First-principles data

crystal	system	functional	remark	mean ICOHP of the intact back bonds to O before the modification (surface Hf bonded to 1 S of the added atoms) [eV]	mean ICOHP of the intact back bonds to O after the modification (surface Hf bonded to 1 S of the added atoms) [eV]
rearranged form of bare monoclinic HfO2(001), after replacing 2.8 O per nm² by S	surface area of 1.05 nm² per cell	r2SCAN+rVV10	from a provisional projection	-4.99	-5.00